Computed values

Q: What does MACE-MPA-0 (machine-learned potential) give for HfSi3C4 (P-4m2)?
A: The formation energy is -0.1 eV per atom.